First-principles data

formula, symmetry, functional, V/N [Å^3/atom]
CuMgFeO3, P21/c, r²SCAN+U, 10.7
HfSnMoTe6, Pm, r²SCAN+rVV10, 29.5
MgZrAs2Se6, P-3m1, r²SCAN+rVV10, 23.7
BaCa2O3, Pnma, r2SCAN, 20.6
DyPtAu, Cmcm, r2SCAN, 20.0
Cu3NiO6, C2/m, r²SCAN+U, 10.6
Si2BAs, P-42c, r2SCAN, 16.2
CuF, Cmcm, r2SCAN, 12.2
Na3Ni2RuO6, Fddd, r²SCAN+U, 10.4
WNiRu, Cmcm, r2SCAN, 13.5
Sr2TeO5, I4/mcm, r2SCAN, 15.9
Sc2NbO5, Cmcm, r2SCAN, 13.2